Computed values

transition-state theory on optB88-vdW//r2SCAN+rVV10 run on pristine TiN(100), reaction NiCp2 → Ni(C5H5)* + C5H5* (NiCp2 = bis(cyclopentadienyl)nickel), 1.16 nm² surface unit cell, gas-phase pressure of 10 Pa (remark: r2SCAN+rVV10 missed its lab check on sticking probabilities; from a constrained structure, not a true saddle; the adsorbed molecule has a nearly broken bond; with estimated vibrations) finished: log10 of the net rate per site in s⁻¹, ignoring competing reactions (150 °C) = 4.3, log10 of the net rate per site in s⁻¹, ignoring competing reactions (250 °C) = 4.2, log10 of the net rate per site in s⁻¹, ignoring competing reactions (350 °C) = 4.2, log10 of the net rate per site in s⁻¹, ignoring competing reactions (450 °C) = 4.2
transition-state theory on optB88-vdW//r2SCAN+rVV10 run on H-passivated Si(100)-2×1 with each dimer atom bonded to one H, reaction Si-H* + Hf(OiPr)4 → Si-OiPr* + HfH(OiPr)3 (Hf(OiPr)4 = tetraisopropoxohafnium), 2.36 nm² surface unit cell, gas-phase pressure of 10 Pa (remark: r2SCAN+rVV10 missed its lab check on sticking probabilities) finished: log10 of the net rate per site in s⁻¹, ignoring competing reactions (150 °C) = -3.6, log10 of the net rate per site in s⁻¹, ignoring competing reactions (250 °C) = -3.5, log10 of the net rate per site in s⁻¹, ignoring competing reactions (350 °C) = -3.5, log10 of the net rate per site in s⁻¹, ignoring competing reactions (450 °C) = -3.5